Within DFT-LDA, a neutral Zr antisite on the Pd site in tetragonal Zr2PdS4 [#141] (pure-element reservoirs, 28-atom supercell) (remark: doubtful: it includes the strain energy of another functional's geometry) is found to have an energy of formation of -1.04 eV.

A neutral vacancy on the In sublattice (site 3 of 8) in monoclinic In8P4As3Sb [#8] (pure-element reservoirs, 32-atom supercell) was studied in vdW-DF3-opt2 (remark: doubtful: it includes the strain energy of another functional's geometry), where its energy of formation equals 3.39 eV.

a tetragonal Pt2Ni(001) slab [#139] (5.5 Å slab) was studied in PET-OMat-S (machine-learned potential), where its surface energy per unit area equals 1.82 J m⁻².

Within DFT (r2SCAN), the (110) surface of Nb2W2Mo [Fmm2] (5.2 Å film) is found to have a density of states N(E) averaged over approximately EF ± 0.2 eV of 1.048 states/eV per atom.